When a surface Hf atom (bonded to 6 O, and to O of the adsorbate; 1.6 Å below the adsorbate-free surface's top heavy atom; one of 2 alike) beside intact adsorbed SiPh(OMe)3 on hydroxylated m-HfO₂(1̄11) slab with 2.3 singly coordinated and 2.3 bridge-bonded OH groups per nm² of surface (0.76 nm⁻² coverage) is calculated with r2SCAN ΔSCF on r2SCAN+rVV10 geometries (remark: its lab check passed, but had no case like this; less sure for a transition metal in a compound), the Hf 4f7/2 core-level shift with respect to the substrate line is 0.14 eV, the initial-state part of BE(Hf 4f7/2) − BE(substrate Hf 4f7/2) is 0.04 eV and the Hf 4f7/2 core-level shift from the substrate line (final-state part only) is 0.10 eV.